Q: What does r2SCAN+rVV10 give for the reaction [C7H18NO2Si]* + Ru(tmm)(CO)3 → [C7H18NO2Si]Ru(tmm)(CO)2* + CO (Ru(tmm)(CO)3 = tricarbonyl(trimethylenemethane)ruthenium) at a full inhibitor layer of (3-aminopropyl)triethoxysilane (bound by APTES + H* → SiC7H18NO2* + C2H6O; 0.7 per nm²) on methylated amorphous SiO2 with 2.8 × 10¹⁴ Si-CH3/cm² and 1.4 × 10¹⁴ OH/cm² (SiOCH model) (1.45 nm² surface unit cell) (remark: not checked against measurements; an unconfirmed saddle; one patch of a glass that a learned potential made; the slab may have a lower form)?
A: The E_TS relative to the separated reactants is 1.18 eV and the energy barrier with respect to the adsorbed state is 1.84 eV.

Q: What does transition-state theory on rev-vdW-DF2//r2SCAN+rVV10 give for the reaction Ru(tmm)(CO)3 → Ru(tmm)(CO)2* + CO* (Ru(tmm)(CO)3 = tricarbonyl(trimethylenemethane)ruthenium) at a full inhibitor layer of dichlorodimethylsilane (bound by SiMe2Cl2 → SiC2H5Cl2* + ½ H2; 2.5 per nm²), less one molecule per cell, on bare Ru(0001) (1.57 nm² cell, gas at 10 Pa) (remark: not checked against measurements; the inhibitors move aside, over an unknown barrier; with estimated vibrations)?
A: The common logarithm of the rate coefficient for the reverse process (per second) at 250 °C is 11.8 and the log10 of the reaction probability at 250 °C is 0.0.

Q: What does transition-state theory on HSE06-D3(BJ)//r2SCAN+rVV10 give for the reaction O-H* + MoF6 → O-MoF5* + HF on aminated (001) surface of monoclinic HfO2 with bridging NH2 and OH densities of 3.8 and 3.8 nm⁻², respectively (supercell area 1.06 nm², p_gas = 10 Pa) (remark: not checked against measurements; the slab has a lower form)?
A: The Arrhenius-form activation energy for release of the gaseous product from the surface at 250 °C is 0.53 eV and the log10 of the rate coefficient for desorption of the gaseous product in s⁻¹ at 250 °C is 11.3.

Q: What does r2SCAN+rVV10 give for tricarbonyl(cycloheptatriene)molybdenum adsorbed on a full inhibitor layer of 3-hexyne (bound by hexyne → C6H9* + ½ H2; 2.8 per nm²), less one molecule per cell, on bare TiN(100) (1.78 nm² cell) (remark: its electronic state is in doubt)?
A: The shortest O–Ti distance between the molecule and the surface (O in the molecule, Ti in the surface) is 2.18 Å, the Mo height of the precursor above the pristine layer's top heavy atom is -0.2 Å and the total Bader charge of the adsorbed molecule is -0.57 e.

Task: estimate the r2SCAN+rVV10 result for the reaction [C4H9S]* + Hf(OtBu)4 → OtBu* + [C4H9S]Hf(OtBu)3 (Hf(OtBu)4 = tetrakis(tert-butoxo)hafnium) at a full inhibitor layer of butanethiol (bound by BuSH → C4H9S* + ½ H2; 6.1 per nm²), less one molecule per cell, on bare W(110) slab (1.48 nm² surface unit cell) (remark: not checked against measurements; from a constrained structure, not a true saddle; the reference layer relaxed to a lower form).
Answer: E_TS relative to the separated reactants 7.83 eV and energy barrier with respect to the adsorbed state 8.77 eV

Q: What does transition-state theory on optB88-vdW//r2SCAN+rVV10 give for (cyclopentadienyl)tris(dimethylamido)hafnium adsorbed on a full inhibitor layer of thiophene (bound by thiophene → C4H3S* + ½ H2; 4.7 per nm²) on bare Cu(111) slab (supercell area 1.48 nm², p_gas = 10 Pa) (remark: not checked against measurements; with estimated vibrations)?
A: The log10 of the fractional coverage of physisorbed or chemisorbed intact molecules in equilibrium with the gas at 250 °C, not counting reactions is -8.2.